Within HSE06, Ga-site Ni in luzonite Ga3AlAs4 in P-43m (alloy with an ordered atomic arrangement) (remark: less sure for a partly filled d or f shell; this method missed its lab check) is found to have a (0/-) CTL above the VBM of 0.20 eV and a (0/-) CTL below the CBM of 1.47 eV.
A complex of Hf-site In and Hf-site Lu in m-hafnium(IV) oxide (spin magnetic moments of 1 and 0 μB in charge states -1 and -2, respectively, metastable in charge state -2) was studied in r2SCAN (remark: one charge is never the lowest (negative U); the pair isn't bound at some charges; this method missed its lab check), where its (-/2-) CTL above the VBM equals 0.36 eV and its (-/2-) CTL below the CBM equals 4.22 eV.
Within r2SCAN with HSE06 band edges, Pb on Al's site in YAl3N4 in Cm (an ordered alloy, on the 2a site with 4 N neighbours at a mean 1.96 Å) (remark: spin-orbit coupling matters here, and is left out; a charge may not be stable; the host's gap may be too narrow; this method missed its lab check) is found to have a (+/0) CTL above the VBM of 1.96 eV, a (+/0) CTL below the CBM of 1.75 eV, a (0/-) CTL above the VBM of 2.04 eV, a (0/-) CTL below the CBM of 1.67 eV, a (-/2-) CTL above the VBM of 3.66 eV and a (-/2-) CTL below the CBM of 0.05 eV.
Within G0W0@r2SCAN + r2SCAN relaxation energies, Al-site Bi in alpha-aluminium trifluoride (remark: spin-orbit coupling matters here, and is left out; an unsure finite-size correction; the carriers may be the host's own; a charge may not be stable; the host's gap may be too narrow; not converged with the cell's size; not checked against measurements) is found to have a (2+/+) CTL above the VBM of 2.89 eV.
A missing P atom in cubic gallium monophosphide (net magnetization 1 μB (q = +2), 0 μB (q = +1)) was studied in r2SCAN (remark: one charge is never the lowest (negative U); one charge would lose its carrier to a band; this method missed its lab check), where its (2+/+) CTL above the VBM equals -0.16 eV and its (2+/+) CTL below the CBM equals 2.01 eV.
Within DD-r2SCAN, a complex of Bi at a substitutional site and the Si self-interstitial in c-elemental silicon (ground-state structure at each charge state q) is found to have a (0/-) CTL above the VBM of 0.85 eV, a ∂(ε(0/-1) − E_VBM)/∂P of -13 meV/GPa and a ∂(E_CBM − ε(0/-1))/∂P of -4 meV/GPa.
Ti-site Mo in rutile titanium(IV) oxide in P42/mnm (net magnetization 0 μB (q = +2), 1 μB (q = +1)) was studied in DD-r2SCAN (remark: depends on the cell's size), where its (2+/+) CTL above the VBM equals 2.24 eV and its (2+/+) CTL below the CBM equals 1.24 eV.
A complex of C-site N and a missing Si atom in 4H-carborundum in P63mc (at the h site of C and the k site of Si, spin moment 1 μB in charge state 0 and 2 μB in charge state -1) was studied in HISS (remark: may be a broken-symmetry spin state; this method missed its lab check), where its (0/-) CTL above the VBM equals 1.93 eV and its (0/-) CTL below the CBM equals 1.75 eV.
Interstitial Al in zinc-blende ZnS in F-43m was studied in DD-RSH-CAM (remark: a lower state may be missing; the guest may have taken a host atom's site; this method missed its lab check), where its (+/-) CTL above the VBM equals 3.74 eV and its (+/-) CTL below the CBM equals 0.35 eV.
Within HSE06 on r2SCAN geometries, Nb interstitial in hydrogenated amorphous silicon carbonitride (a-SiCN:H, 39 at.% H) (averaged over cells with only the lowest-energy site of each counted) (remark: not checked against measurements; the glass is a bond-switching model) is found to have a (2+/+) CTL above the VBM of 1.20 eV and a (+/0) CTL above the VBM of 1.99 eV.
A Cr interstitial in α-quartz silicon(IV) oxide in P3221 was studied in DD-RSH-CAM (remark: a lower state may be missing; less sure for a partly filled d or f shell; a charge may not be stable; the host's gap may be too wide; this method missed its lab check), where its (0/-) CTL above the VBM equals 9.39 eV, its (0/-) CTL below the CBM equals 1.57 eV, its (-/2-) CTL below the CBM equals 1.56 eV and its (2-/4-) CTL below the CBM equals 0.18 eV.
Ge on Hf's site in HfSiO4 in I41/amd (net spin 0 μB at charge 0 and 1 μB at charge -1) was studied in HSE06 (remark: one charge is never the lowest (negative U)), where its (0/-) CTL above the VBM equals 4.05 eV and its (0/-) CTL below the CBM equals 3.20 eV.
Within DD-r2SCAN, Ca on Al's site next to Zr on Al's site in wurtzite AlN in P63mc (in its lowest form at each charge) (remark: its two charges lie on unlike sites or axes; not checked against measurements) is found to have a (+/0) CTL above the VBM of 1.17 eV, a ∂(ε(+1/0) − E_VBM)/∂P of 3 meV/GPa and a ∂(E_CBM − ε(+1/0))/∂P of 41 meV/GPa.
Within r2SCAN, a complex of In-site Zr and the O self-interstitial in bixbyite diindium trioxide (ground-state structure at each charge state q) (remark: not checked against measurements) is found to have a (+/-) CTL above the VBM of 1.25 eV, a ∂(ε(+1/-1) − E_VBM)/∂P of -1 meV/GPa and a ∂(E_CBM − ε(+1/-1))/∂P of 35 meV/GPa.
Within r2SCAN, a complex of Te-site F and a missing Cd atom in cubic cadmium(II) telluride (ground-state structure at each charge state q) (remark: not checked against measurements) is found to have a (+/-) CTL above the VBM of 0.03 eV, a ∂(ε(+1/-1) − E_VBM)/∂P of -73 meV/GPa and a ∂(E_CBM − ε(+1/-1))/∂P of 153 meV/GPa.
Within r2SCAN, a-Ga-Zn-O (Ga:Zn = 5:1) containing an O_i defect (site whose q = 0 optimized structure is a peroxide, cation distances 2.00 Å (Ga) and 2.32 Å (Zn) for one O, 1.89 and 1.93 Å (both Ga) for the other) (remark: a learned potential made the glass; not checked against measurements, and a related check on crystals missed; one site in one model) is found to have a (0/2-) CTL above the VBM of 0.59 eV.
Within DD-r2SCAN, a complex of a missing O atom and a H interstitial in hafnium zirconate (HfZrO4) in Pc (at an O site coordinated by 2 Hf and 2 Zr (mean distance 2.19 Å), magnetic moment 1 μB in charge state 0 and 0 μB in charge state -1, metastable configuration in charge state 0) (remark: one charge is never the lowest (negative U)) is found to have a (0/-) CTL above the VBM of 5.18 eV and a (0/-) CTL below the CBM of 1.15 eV.
In-site Ag in cubic indium monophosphide in F-43m (ground-state structure at each charge state q) was studied in HSE06, where its (-/2-) CTL above the VBM equals 0.63 eV, its ∂(ε(-1/-2) − E_VBM)/∂P equals 9 meV/GPa and its ∂(E_CBM − ε(-1/-2))/∂P equals 80 meV/GPa.
Be-site Na in wurtzite beryllium monoxide in P63mc was studied in DD-RSH-CAM (remark: a lower state may be missing; the host's gap may be too wide; this method missed its lab check), where its (2+/+) CTL above the VBM equals 1.37 eV, its (2+/+) CTL below the CBM equals 10.29 eV, its (+/0) CTL above the VBM equals 2.11 eV, its (+/0) CTL below the CBM equals 9.56 eV, its (0/-) CTL above the VBM equals 2.60 eV and its (0/-) CTL below the CBM equals 9.06 eV.
Within r2SCAN with HSE06 band edges, Y-site vanadium in rhombohedral yttrium oxide fluoride in R-3m (remark: less sure for a partly filled d or f shell; the host's gap may be too narrow; this method missed its lab check) is found to have a (2+/+) CTL above the VBM of 2.47 eV, a (2+/+) CTL below the CBM of 4.17 eV, a (+/0) CTL above the VBM of 3.18 eV, a (+/0) CTL below the CBM of 3.46 eV, a (0/-) CTL above the VBM of 4.86 eV and a (0/-) CTL below the CBM of 1.78 eV.
The Al self-interstitial in alpha-aluminum(III) oxide in R-3c (spin magnetic moments of 0 and 1 μB in charge states +1 and 0, respectively, metastable in charge state +1) was studied in HISS (remark: this method missed its lab check), where its (+/0) CTL above the VBM equals 7.77 eV and its (+/0) CTL below the CBM equals 1.67 eV.
Na on Bi's site in Aurivillius-phase SrBi2Ta2O9 in Cmc21 was studied in r2SCAN with HSE06 band edges (remark: the host's gap is unsure; the carriers probably lie mostly on the host's atoms), where its (3+/+) CTL above the VBM equals 1.08 eV and its (3+/+) CTL below the CBM equals 2.68 eV.
Within r2SCAN with HSE06 band edges, C-site Re in silicon carbodiimide nitride (Si2CN4) in Aea2 (remark: spin-orbit coupling matters here, and is left out; less sure for a partly filled d or f shell; an unsure finite-size correction; the carriers may be the host's own; a charge may not be stable; the host's gap may be too narrow) is found to have a (3+/2+) CTL above the VBM of 0.40 eV, a (3+/2+) CTL below the CBM of 5.37 eV, a (2-/3-) CTL above the VBM of 4.78 eV and a (2-/3-) CTL below the CBM of 1.00 eV.
Within HSE06, Si-site Cr in zircon-type ZrSiO4 (remark: less sure for a partly filled d or f shell; the host's gap may be too narrow; this method missed its lab check) is found to have a (-/2-) CTL above the VBM of 5.47 eV and a (-/2-) CTL below the CBM of 0.99 eV.